Computed values

A (001)-oriented slab of TiCoGa$_2$ (about 9 Å thick (on the ordered crystal's own axes), with Si for the outermost Ga) was studied in DFT-PBEsol, where its mean distance to the nearest neighbour equals 2.345 Å, its height between the outermost atoms equals 8.251 Å and its distance from a replaced site to the nearest atom of the rest of the film equals 2.263 Å.

Within DFT-r2SCAN, the (110) surface of La5Zn4Al (P4/mmm) (10.4 Å film) is found to have a mean distance to the nearest neighbour of 3.154 Å, a distance between the film's outermost nuclei of 8.136 Å and a shortest distance between two atoms of 3.047 Å.

the CrAs$_2$ (100) surface (Cmc2$_1$) (9.1 Å film) was studied in DFT-r2SCAN, where its mean distance to the nearest neighbour equals 2.444 Å, its distance between the film's outermost nuclei equals 8.404 Å and its shortest distance between two atoms equals 2.423 Å.

Within DFT-r2SCAN, the Sc$_5$ZrAu$_4$ (101) surface (P4/mmm) (9.8 Å film) is found to have a mean distance to the nearest neighbour of 2.845 Å, a distance between the film's outermost nuclei of 8.981 Å and a shortest distance between two atoms of 2.766 Å.